First-principles data

* triclinic KBaPb₂Hf₂TiTaS₁₂ in No. 2: r2SCAN calculated band gap 1.01 eV
* rhombohedral calcium titanium chloride CaTiCl₆ in No. 148: r2SCAN+rVV10 calculated band gap 2.37 eV
* monoclinic ThVO₄Cl in No. 12: DD-r2SCANH with spin-orbit coupling calculated band gap 5.01 eV
* monoclinic ZnAlP₂N₅ in No. 8: HSE06 calculated band gap 4.01 eV
* orthorhombic La₂BiSbO₄Se₂ in No. 38: r2SCAN calculated band gap 2.32 eV
* monoclinic Ba₁₆GeO₁₇ in No. 11: HSE06 calculated band gap 1.45 eV
* rhombohedral ordered Ge₀.₅Si₀.₅As in No. 160: HSE06 calculated band gap 0.62 eV
* cubic MnPo in No. 216: HSE06 calculated band gap 2.18 eV
* trigonal Ca₃Tm₁₂H₄O₁₂F₁₄ in No. 164: r2SCAN (remark: 4f levels left out) calculated band gap 1.87 eV
* AlSi2C2N in P63mc: evGW0 calculated band gap 4.39 eV
* monoclinic B₃O₂F₅ in No. 14: r2SCAN calculated band gap 9.31 eV
* orthorhombic copper magnesium aluminum sulfide CuMg₂AlS₄ in No. 31: an optimally tuned hybrid with spin-orbit coupling calculated band gap 4.19 eV